cubic HfPdZn2 (F-43m) was studied in hybrid DFT (HSE06), where its electronic DOS in a window of about ±0.4 eV centered on the Fermi energy equals 0.311 states/eV per atom. Within DFT (r2SCAN), Cs incorporated on the Rb sublattice (site 1 of 2) in hexagonal Rb2Mo3As3 (P-6m2) (substitution level 1/8) is found to have an electronic DOS in a window of about ±0.4 eV centered on the Fermi energy of 0.511 states/eV per atom.